[r2SCAN meta-GGA] Hf2TiNi (P4/mmm, tetragonal), (1 1 0) facet, 11.0 Å film: surface formation energy = 1.77 J m⁻²
[DFT (PBEsol)] Sr5SnSe6 (C2/m, monoclinic), (0 1 0) facet, 19.6 Å film: electron affinity = 1.88 eV
[DFT (PBEsol)] V6IrAl (Pm-3, cubic), neutral vanadium monovacancy (v_V), 32-atom cell, from the pure elements: formation energy E_f = 3.05 eV
[G0W0+BSE] chalcopyrite zinc silicon nitride: refractive index at 589 nm including excitonic effects = 2.318; vs experiment: ZnSiN2 (Pna21): refractive index 2.205 (film, at 676.4 nm, along c, TE max guided mode, assumed to be n_z)